[hybrid DFT (HSE06)] Ba₂CaPd₃O₆ [Fmmm]: calculated widest gap near the Fermi level = 3.138 eV, calculated gap between filled and empty levels = 3.138 eV
[DFT (r2SCAN)] AgNiSO₄F [P1̄], neutral oxygen-site vacancy (site 2 of 4), simulation box of 32 atoms: net spin moment of the cell = 0.000 μB, largest spin moment on one atom = 1.722 μB
[HSE03] Ca₃Hf₂TaN₆ [C2/m], tin-on-hafnium substitution, site fraction 1/6: density of states within about 0.4 eV of the Fermi level = 0.148 states/eV per atom
[hybrid DFT (HSE06)] (100)-oriented Y₄CSn₂ surface [I4/mmm], 7.1 Å thick layer (remark: doubtful: it includes the strain energy of another functional's geometry): surface energy = 1.25 J/m2
[DFT (r2SCAN)] A15 Mo₃Ge, zinc-on-germanium substitution, site fraction 1/8: density of states within about 0.4 eV of the Fermi level = 0.474 states/eV per atom
[hybrid DFT (HSE06)] Mo₃WRu₁₀Cu₂ [Imm2]: calculated band gap = 0.00 eV
[HISS] La₃CrAlS₇ [P6₃], arsenic-on-sulfur substitution (site 1 of 3), site fraction 1/14: calculated widest gap near the Fermi level = 1.149 eV, net spin moment of the cell = 7 μB, largest spin moment on one atom = 3.436 μB
[DFT (PBEsol)] AgCuIn₂Bi₂ [F222]: volume = 22.9 Å³/atom
[WC] (112̄0)-oriented ZnAlSbTe surface [R3m], 8.7 Å thick layer: ionization energy = 5.10 eV
[DFT (PBEsol)] ScZrTaO₆ [P4₂nm], neutral scandium-on-zirconium antisite, simulation box of 36 atoms: calculated widest gap near the Fermi level = 3.420 eV, calculated gap between filled and empty levels = 0.000 eV
[PET-OMat-S (machine-learned potential)] MoNi2 [P6/mmm], (10-10) surface, 10.5 Å film: surface energy = 2.51 J/m2
[PET-MAD-S 1.6+D3(BJ) (machine-learned potential)] Ra₃Mg₂Sb₄ [C2/m], tin-on-antimony substitution (3-fold site), site fraction 1/16: substitution energy = 1.47 eV
[DFT (PBEsol)] LaTlSe₂ [R3̄m], neutral selenium-on-thallium antisite, 28-atom cell, chemical potentials of the pure elements: formation energy = 3.11 eV
[DFT (PBEsol)] Hf₃Ta₄NbC₈ [P2/m], neutral tantalum-site vacancy (site 1 of 3), 32-atom cell, chemical potentials of the pure elements: formation energy = 6.28 eV
[HSE06+D3(BJ)] Sn₄S₃Se₃Te₂ [Pm], neutral tin-on-tellurium antisite (site 2 of 2), 24-atom cell, chemical potentials of the pure elements (remark: doubtful: it includes the strain energy of another functional's geometry): formation energy = 0.35 eV
[DFT (r2SCAN)] Ti₆Co₇Al₁₆ [Fm3̄m], nickel-on-cobalt substitution (site 1 of 2), site fraction 1/7: density of states within about 0.4 eV of the Fermi level = 0.632 states/eV per atom
[hybrid DFT (HSE06)] CsSc₃Cu₂Te₆ [C2/m], neutral scandium-site vacancy (6-fold site), 36-atom cell, chemical potentials of the pure elements (remark: doubtful: it includes the strain energy of another functional's geometry): formation energy = 5.87 eV
[HSE12s] Ga₄Al₆P₅Sb₅ [Cm]: calculated widest gap near the Fermi level = 0.702 eV, calculated gap between filled and empty levels = 0.702 eV
[hybrid DFT (HSE06)] Ni₃ZnSi₂ [P6/mmm], neutral zinc-site vacancy, 36-atom cell, chemical potentials of the pure elements (remark: doubtful: it includes the strain energy of another functional's geometry): formation energy = 1.94 eV
[DFT (r2SCAN)] FeRh2Pt9 [P4/mmm], Ru substituting for Fe, 1 in 4: lattice constant a = 3.910 Å, lattice constant c = 11.69 Å, mean distance from the doped site to its 12 nearest neighbours = 2.756 Å, change in volume per atom = 0.338 %
[DFT (r2SCAN)] Hf3ZrO [Pm-3m], N substituting for O, 25% N: lattice constant a = 4.510 Å, mean distance from the doped site to its 6 nearest neighbours = 2.229 Å, change in volume per atom = 0.223 %
[DFT (r2SCAN)] (110)-oriented BaHg₂ surface [Imma], 10.8 Å thick layer: density of states within about 0.2 eV of the Fermi level = 0.749 states/eV per atom
[DFT (PBEsol)] Ba₂SrAu₂Zn₂As₄ [C2/m]: density = 7.237 g/cm³, mean distance to the nearest neighbour = 2.741 Å, lattice constant a = 33.11 Å, lattice constant b = 4.422 Å, lattice constant c = 7.646 Å, β of the conventional cell = 103.3 °
[hybrid DFT (HSE06)] C15 TaCr₂, iridium-on-chromium substitution, site fraction 1/16: substitution energy = -1.68 eV
[r2SCAN+rVV10] tetragonal SFRO, barium-on-strontium substitution, site fraction 1/6 (remark: doubtful): density of states within about 0.4 eV of the Fermi level = 0.220 states/eV per atom, spin polarisation near the Fermi level = -99.44 %, net spin moment of the cell = 9 μB, largest spin moment on one atom = 3.848 μB
[DFT (PBEsol)] rhombohedral NdAl₃B₄O₁₂, neutral boron-on-aluminum antisite, 40-atom cell, chemical potentials of the pure elements (remark: doubtful): formation energy = 4.06 eV
[DFT (LDA)] cubic gallium antimonide, bromine-on-antimony substitution, site fraction 1/16: calculated gap between filled and empty levels = 0.000 eV
[r2SCAN+rVV10+SOC] NbMo₃SSe₇ [P3m1], chlorine-on-sulfur substitution, site fraction 1/4 (remark: doubtful: it includes the strain energy of another functional's geometry): substitution energy = 0.70 eV
[DFT (PBEsol)] Pd₅Cd [C2/m]: calculated band gap = 0.00 eV
[DFT (LDA)] Ga₅AlP₆ [Pmm2], neutral aluminum-on-phosphorus antisite (site 2 of 4), simulation box of 24 atoms (remark: doubtful): net spin moment of the cell = 0.247 μB, largest spin moment on one atom = 0.062 μB
[hybrid DFT (HSE06)] AlSiS₃ [P3̄1m]: density = 2.614 g/cm³, mean distance to the nearest neighbour = 2.202 Å, lattice constant a = 5.959 Å, lattice constant c = 6.248 Å, mean distance from S to its nearest neighbour = 2.151 Å
[hybrid DFT (HSE06)] (112̄0)-oriented Cs₂Y₂S₃Te surface [P3m1], 6.2 Å thick layer: calculated band gap = 2.39 eV